Simulation summary

compound	system	method	remark	result
amorphous phase of CaMgSi2O6	reaction Ca-O + H2 → Ca-H + H-O of one molecule with one Ca-O bond, at one 2.24 Å bond picked for a low transition state, with the attacked Ca bonded to 5 O, and the leaving O to 1 Si, 1 Mg and 1 Ca at angles of 99° and 107° to the bond	transition-state theory on r²SCAN+rVV10	not checked against measurements; a learned potential made the glass; other bonds change too; may be several orders of magnitude too high; the search is unsure in glasses with a metal; the attacked bond doesn't fully break; no tunnelling or back reaction	log10 of the reaction rate constant k in s⁻¹ at 25 °C, starting from the molecular precursor state beside the bond -6.4; log10 per-bond rate (s⁻¹, equilibrated with 1 bar of gas, 25 °C) -13.9
amorphous phase of ZrSiO4	reaction Zr-O + NH3 → Zr-NH2 + H-O of one molecule with one Zr-O bond, one bond chosen as representative, 1.99 Å long, coordination 6 O at the attacked Zr and 3 Zr at the leaving O, angles to the bond at that O 107° and 119°	transition-state theory on r²SCAN+rVV10	not checked against measurements; a learned potential made the glass; other bonds change too; may be several orders of magnitude too high; the search is unsure in glasses with a metal; the attacked bond doesn't fully break; no tunnelling or back reaction	log10 of the reaction rate constant k in s⁻¹ at 25 °C, starting from the molecular precursor state beside the bond -14.5; log10 per-bond rate (s⁻¹, equilibrated with 1 bar of gas, 25 °C) -27.2
diffusion of subsurface S toward the Ta(110) surface	1.6 S nm⁻², initial state: lowest-energy site 2.15–4.3 Å deep, final state: lowest-energy site ≤ 2.15 Å deep	r²SCAN+rVV10 + harmonic transition-state theory on rescaled rev-vdW-DF2 geometries and vibrations	not checked against measurements; the saddle leads to a state with a displaced host atom	lg(k/s⁻¹) at 200 °C -4.9; lg(k/s⁻¹) at 300 °C -1.7; lg(k/s⁻¹) at 400 °C 0.5
bulkward diffusion of H at C54-phase TiSi2(131) (Si/Ti termination)	axes a < b < c, 1.4 H atoms/nm², from its most stable site on the surface to that up to 2.15 Å deep, no tunneling	rev-vdW-DF2 + harmonic transition-state theory	not checked against measurements	lg(k/s⁻¹) at 200 °C 4.0; lg(k/s⁻¹) at 300 °C 5.6; lg(k/s⁻¹) at 400 °C 6.7
O out-diffusion at the Ni/Si-terminated NiSi(010) surface	in the b < a < c setting, the least strongly adsorbed atom of 10.4 O atoms/nm² (6 atoms/cell), the others still on the surface, from the most stable site 2.15 to 4.3 Å below the surface to the most stable site in the top 2.15 Å	BEEF-vdW + harmonic transition-state theory on rescaled rev-vdW-DF2 geometries and vibrations	not checked against measurements	lg(k/s⁻¹) at 200 °C 10.1; lg(k/s⁻¹) at 300 °C 10.6; lg(k/s⁻¹) at 400 °C 11.0
inward diffusion of C at the Si-terminated ZrSi2(021) surface	axes c < a < b, 1.6 C atoms/nm², from its most stable site on the surface to that up to 2.58 Å deep	BEEF-vdW + harmonic transition-state theory on rescaled rev-vdW-DF2 geometries and vibrations	not checked against measurements	lg(k/s⁻¹) at 200 °C -4.7; lg(k/s⁻¹) at 300 °C -1.6; lg(k/s⁻¹) at 400 °C 0.5
inward migration of fluorine at the Co/Si-terminated (110) surface of CoSi2	θ_F = 9.9 nm⁻² (8 atoms/cell), least-bound atom, IS: lowest subsurface minimum at depth ≤ 2.15 Å, FS: lowest minimum at depth 2.15–4.3 Å, rest of the adlayer still adsorbed	r²SCAN+rVV10 + harmonic transition-state theory on rescaled rev-vdW-DF2 geometries and vibrations	not checked against measurements; the shallow and deep sites lie at nearly one depth; the layer reconstructs the surface, and other reconstructions may be lower	lg(k/s⁻¹) at 200 °C 6.2; lg(k/s⁻¹) at 300 °C 7.4; lg(k/s⁻¹) at 400 °C 8.2
amorphous phase of La2Si2O7	reaction Si-O + NH3 → Si-NH2 + H-O of one molecule with one Si-O bond, for cleavage of one typical Si–O bond of length 1.61 Å, Si center bound to 4 O, departing O bound to 1 Si and 2 La, angles at O of 95° and 139° to the bond	transition-state theory on r²SCAN+rVV10	not checked against measurements; a learned potential made the glass; other bonds change too; the search is unsure in glasses with a metal; includes the molecule's move from another atom, where it may react more easily; the attacked bond doesn't fully break; no tunnelling or back reaction	log10 of the reaction rate constant k in s⁻¹ at 400 °C, starting from the molecular precursor state beside the bond -1.6; log10 of the reaction rate constant k in s⁻¹ at 900 °C, starting from the molecular precursor state beside the bond 4.8
out-diffusion of hydrogen at the Al-terminated (001) surface of θ-CuAl2	θ_H = 1.4 nm⁻², IS: lowest subsurface minimum at depth ≤ 2.15 Å, FS: lowest on-surface minimum, tunneling factor omitted	BEEF-vdW + harmonic transition-state theory on rescaled rev-vdW-DF2 geometries and vibrations	not checked against measurements	lg(k/s⁻¹) at 200 °C 9.6; lg(k/s⁻¹) at 300 °C 10.3; lg(k/s⁻¹) at 400 °C 10.7
outward diffusion of N at the Al-terminated γ-TiAl(110) surface	indices of the four-atom cell, 1.5 N atoms/nm², from its most stable site 2.15 to 5 Å deep to that up to 2.15 Å deep	RPBE + harmonic transition-state theory on rescaled rev-vdW-DF2 geometries and vibrations	not checked against measurements	lg(k/s⁻¹) at 200 °C -9.0; lg(k/s⁻¹) at 300 °C -5.1; lg(k/s⁻¹) at 400 °C -2.4
phosphorus in-diffusion at Mo(111)	1.9 P/nm², surface → subsurface (2.15–4.3 Å), most stable sites	rev-vdW-DF2 + harmonic transition-state theory	not checked against measurements; run without spin, though it may be magnetic; the saddle leads to a state with a displaced host atom	lg(k/s⁻¹) at 200 °C -49.7; lg(k/s⁻¹) at 300 °C -38.9; lg(k/s⁻¹) at 400 °C -31.4
F diffusion into the Si-terminated (112) surface of tetragonal WSi2	θ_F = 4.8 nm⁻² (4 atoms/cell), least-bound atom, IS: lowest subsurface minimum at depth ≤ 2.15 Å, FS: lowest minimum at depth 2.15–4.3 Å, rest of the adlayer still adsorbed	r²SCAN+rVV10 + harmonic transition-state theory on rescaled rev-vdW-DF2 geometries and vibrations	not checked against measurements; a host atom moved far off its site	lg(k/s⁻¹) at 200 °C -20.3; lg(k/s⁻¹) at 300 °C -14.5; lg(k/s⁻¹) at 400 °C -10.4
oxygen in-diffusion at Ru(0001)	θ_O = 10.5 nm⁻² (6 atoms/cell), least-bound atom, IS: lowest subsurface minimum at depth ≤ 2.15 Å, FS: lowest minimum at depth 2.15–4.3 Å, rest of the adlayer still adsorbed	rev-vdW-DF2 + harmonic transition-state theory	not checked against measurements	lg(k/s⁻¹) at 200 °C -9.2; lg(k/s⁻¹) at 300 °C -5.3; lg(k/s⁻¹) at 400 °C -2.5
amorphous Si40O70 (SiOₓ, x = 1.75)	reaction Si-Si + HCl → Si-Cl + H-Si of one molecule with one Si-Si bond, representative site, bond length 2.34 Å, first shell of attacked Si: 3 O + 1 Si, first shell of leaving Si: 3 O + 1 Si at 102°, 115°, 120° to the bond	transition-state theory on r²SCAN+rVV10	not checked against measurements; the glass is a bond-switching model; other bonds change too; may be several orders of magnitude too high; the highest of 2 saddles; no tunnelling or back reaction	log10 of the reaction rate constant k in s⁻¹ at 25 °C, starting from the molecular precursor state beside the bond -13.9; log10 per-bond rate (s⁻¹, equilibrated with 1 bar of gas, 25 °C) -17.3
amorphous phase of GeSe2	reaction Ge-Se + HBr → Ge-Br + H-Se of one molecule with one Ge-Se bond, one site picked for a low-lying product, d(Ge–Se) = 2.44 Å, ∠Ge–Se–Ge = 94°, attacked Ge bound to 2 Se, leaving Se to 2 Ge	transition-state theory on r²SCAN+rVV10	not checked against measurements; a learned potential made the glass; may be several orders of magnitude too high; leaves out any barrier to the bond's final parting; no tunnelling or back reaction	log10 of the reaction rate constant k in s⁻¹ at 25 °C, starting from the molecular precursor state beside the bond 7.0; log10 per-bond rate (s⁻¹, equilibrated with 1 bar of gas, 25 °C) 1.0
inward diffusion of P at the Rh(100) surface	1.7 P atoms/nm², from its most stable site on the surface to that 2.15 to 4.3 Å deep	BEEF-vdW + harmonic transition-state theory on rescaled rev-vdW-DF2 geometries and vibrations	not checked against measurements; the saddle leads to a state with a displaced host atom	lg(k/s⁻¹) at 200 °C -21.4; lg(k/s⁻¹) at 300 °C -15.5; lg(k/s⁻¹) at 400 °C -11.3
chlorine in-diffusion at Ti(0001)	1.9 Cl atoms per nm², from the lowest-energy adsorption site to the lowest-energy subsurface site at depth ≤ 2.15 Å	r²SCAN+rVV10 + harmonic transition-state theory on rescaled rev-vdW-DF2 geometries and vibrations	not checked against measurements; magnetic, but relaxed without spin	lg(k/s⁻¹) at 200 °C -23.9; lg(k/s⁻¹) at 300 °C -17.6; lg(k/s⁻¹) at 400 °C -13.1
B out-diffusion at the Al/Co-terminated CoAl(110) surface	1.5 at./nm² of B, subsurface-to-surface migration between the most stable sites, starting depth up to 2.15 Å	BEEF-vdW + harmonic transition-state theory on rescaled rev-vdW-DF2 geometries and vibrations	not checked against measurements; run without spin, though it may be magnetic; a host atom moved far off its site	lg(k/s⁻¹) at 200 °C 1.6; lg(k/s⁻¹) at 300 °C 3.6; lg(k/s⁻¹) at 400 °C 4.9
amorphous phase of Al3O3N	reaction Al-O + HBr → Al-Br + H-O of one molecule with one Al-O bond, attack at Al bearing 2 O and 2 N, one 1.76 Å bond chosen as representative, leaving O attached to 3 Al with its other bonds 93° and 137° from it	transition-state theory on r²SCAN+rVV10	not checked against measurements; a learned potential made the glass; other bonds change too; the search is unsure in glasses with a metal; the attacked bond doesn't fully break; no tunnelling or back reaction	log10 of the reaction rate constant k in s⁻¹ at 400 °C, starting from the molecular precursor state beside the bond 12.1; log10 per-bond rate (s⁻¹, equilibrated with 1 bar of gas, 400 °C) -30.8; log10 of the reaction rate constant k in s⁻¹ at 900 °C, starting from the molecular precursor state beside the bond 12.6; log10 per-bond rate (s⁻¹, equilibrated with 1 bar of gas, 900 °C) -15.5
amorphous phase of Hf2Si2O5N2	reaction Si-O + NH3 → Si-NH2 + H-O of one molecule with one Si-O bond, attack on Si bonded to 2 O and 2 N at one representative 1.6 Å bond, displacing O bonded to 1 Si and 2 Hf at 94° and 154° to the breaking bond	transition-state theory on r²SCAN+rVV10	not checked against measurements; a learned potential made the glass; other bonds change too; the search is unsure in glasses with a metal; the highest of 3 saddles; includes the molecule's move from another atom, where it may react more easily; rough, as the saddle's unstable mode wasn't resolved; a higher saddle may lie on the way; no tunnelling or back reaction	log10 of the reaction rate constant k in s⁻¹ at 400 °C, starting from the molecular precursor state beside the bond -3.6; log10 of the reaction rate constant k in s⁻¹ at 900 °C, starting from the molecular precursor state beside the bond 3.3
amorphous Si4O5N2	reaction Si-N + HCl → Si-Cl + H-N of one molecule with one Si-N bond, at one 1.84 Å bond picked for a low product, with the attacked Si bonded to 3 O and 1 N, and the leaving N to 3 Si at angles of 110° and 142° to the bond	transition-state theory on r²SCAN+rVV10	not checked against measurements; a learned potential made the glass; may be several orders of magnitude too high; no tunnelling or back reaction	log10 of the reaction rate constant k in s⁻¹ at 25 °C, starting from the molecular precursor state beside the bond 11.9; log10 per-bond rate (s⁻¹, equilibrated with 1 bar of gas, 25 °C) -24.0
diffusion of subsurface C toward the W(100) surface	1.2 at./nm² of C, subsurface-to-surface migration between the most stable sites, starting depth up to 2.15 Å	rev-vdW-DF2 + harmonic transition-state theory	this method missed its lab check	lg(k/s⁻¹) at 200 °C 6.4; lg(k/s⁻¹) at 300 °C 7.6; lg(k/s⁻¹) at 400 °C 8.5
outward diffusion of F at the Si/Ti-terminated TiSi(210) surface	axes b < c < a, the most weakly bound atom of an adsorbed layer of 5.1 F atoms/nm² (5 per cell), with the others left on the surface, from its most stable site up to 2.15 Å deep to that on the surface	BEEF-vdW + harmonic transition-state theory on rescaled rev-vdW-DF2 geometries and vibrations	not checked against measurements	lg(k/s⁻¹) at 200 °C 9.1; lg(k/s⁻¹) at 300 °C 9.8; lg(k/s⁻¹) at 400 °C 10.2
P diffusion toward the bulk at the Sc-terminated ScSi(010) surface	axes c < a < b, 1.7 P atoms/nm², from its most stable site on the surface to that 2.15 to 4.3 Å deep	RPBE + harmonic transition-state theory on rescaled rev-vdW-DF2 geometries and vibrations	not checked against measurements; run without spin, though it may be magnetic; the saddle leads to a state with a displaced host atom	lg(k/s⁻¹) at 200 °C -27.5; lg(k/s⁻¹) at 300 °C -20.6; lg(k/s⁻¹) at 400 °C -15.7
borophosphosilicate glass (Si28B6P4O75, B:P:Si = 3:2:14)	reaction B-O + H2S → B-SH + H-O of one molecule with one B-O bond, one typical scissile bond of 1.36 Å, first coordination shell of the attacked B: 3 O, of the leaving O: 1 B and 1 Si subtending 137°	transition-state theory on r²SCAN+rVV10	not checked against measurements; the glass is a bond-switching model; may be several orders of magnitude too high; the attacked bond doesn't fully break; no tunnelling or back reaction	log10 of the reaction rate constant k in s⁻¹ at 25 °C, starting from the molecular precursor state beside the bond -15.9; log10 per-bond rate (s⁻¹, equilibrated with 1 bar of gas, 25 °C) -26.2
oxygen in-diffusion at the N-terminated ε-TaN(10-11) surface	adsorbed oxygen at 4.8 atoms per nm² (4 per cell), only the most loosely bound atom leaving the adlayer, from its most favorable surface site to its most favorable site at most 2.15 Å below the surface	r²SCAN+rVV10 + harmonic transition-state theory on rescaled rev-vdW-DF2 geometries and vibrations	not checked against measurements; the saddle leads to a state with a displaced host atom; the saddle leads to a state with another adatom moved	lg(k/s⁻¹) at 200 °C -22.4; lg(k/s⁻¹) at 300 °C -16.2; lg(k/s⁻¹) at 400 °C -11.9
outward diffusion of hydrogen at the ferromagnetic Ni(111) surface	re-emergence of the weakest-bound H (14.7 nm⁻², 7/cell) from the most stable site up to 2.15 Å under the surface to the most stable surface site, other adatoms remaining on top, no tunneling	rev-vdW-DF2 + harmonic transition-state theory	not checked against measurements; the saddle leads to a state with another adatom moved	lg(k/s⁻¹) at 200 °C 10.2; lg(k/s⁻¹) at 300 °C 10.7; lg(k/s⁻¹) at 400 °C 11.0
low-k organosilicate glass (SiCOH) with a 1:1 CH3:Si ratio (Si22C22O33H66 supercell)	reaction Si-CH3 + HBr → Si-Br + CH4 of one molecule with one Si-CH3 bond, one bond chosen for a low TS, 1.84 Å long, coordination 3 O + 1 C at the attacked Si and 3 H + 1 Si at the leaving C, angles to the bond at that C 111°, 111°, 112°	transition-state theory on r²SCAN+rVV10	not checked against measurements; the glass is a bond-switching model; may be several orders of magnitude too high; no tunnelling or back reaction	log10 of the reaction rate constant k in s⁻¹ at 25 °C, starting from the molecular precursor state beside the bond -13.5; log10 per-bond rate (s⁻¹, equilibrated with 1 bar of gas, 25 °C) -13.7
amorphous phase of GeO2	reaction Ge-O + CH3OH → Ge-OCH3 + H-O of one molecule with one Ge-O bond, one typical bond, r = 1.76 Å, θ(Ge–O–Ge) = 126°, nearest neighbors of attacked Ge: 4 O, of leaving O: 2 Ge	transition-state theory on r²SCAN+rVV10	not checked against measurements; a learned potential made the glass; may be several orders of magnitude too high; the attacked bond doesn't fully break; no tunnelling or back reaction	log10 of the reaction rate constant k in s⁻¹ at 25 °C, starting from the molecular precursor state beside the bond -10.8; log10 per-bond rate (s⁻¹, equilibrated with 1 bar of gas, 25 °C) -10.8
N migration toward the interior of iridium at its stepped (211) surface	adsorbed nitrogen at 9.6 atoms per nm² (7 per cell), only the most loosely bound atom leaving the adlayer, from its most favorable surface site to its most favorable site at most 2.15 Å below the surface	BEEF-vdW + harmonic transition-state theory on rescaled rev-vdW-DF2 geometries and vibrations	not checked against measurements; metastable, as a structure with two adatoms bonded lies lower	lg(k/s⁻¹) at 200 °C -3.2; lg(k/s⁻¹) at 300 °C -0.3; lg(k/s⁻¹) at 400 °C 1.6
amorphous phase of SrTiO3	reaction Ti-O + NH3 → Ti-NH2 + H-O of one molecule with one Ti-O bond, one representative 1.83 Å bond forming angles of 90°, 94° and 129° at O, with 5 O ligands on the attacked Ti and 2 Ti and 2 Sr on the leaving O	transition-state theory on r²SCAN+rVV10	not checked against measurements; a learned potential made the glass; other bonds change too; the search is unsure in glasses with a metal; includes the molecule's move from another atom, where it may react more easily; the attacked bond doesn't fully break; no tunnelling or back reaction	log10 of the reaction rate constant k in s⁻¹ at 400 °C, starting from the molecular precursor state beside the bond 5.7; log10 of the reaction rate constant k in s⁻¹ at 900 °C, starting from the molecular precursor state beside the bond 8.8
amorphous phase of In2O3	reaction In-O + H2S → In-SH + H-O of one molecule with one In-O bond, one representative scissile bond (2.1 Å), attacked In centre bound to 5 O, leaving-group O bound to 4 In at 99°, 106° and 126° to the scissile bond	transition-state theory on r²SCAN+rVV10	not checked against measurements; a learned potential made the glass; other bonds change too; may be several orders of magnitude too high; the search is unsure in glasses with a metal; no tunnelling or back reaction	log10 of the reaction rate constant k in s⁻¹ at 25 °C, starting from the molecular precursor state beside the bond 10.9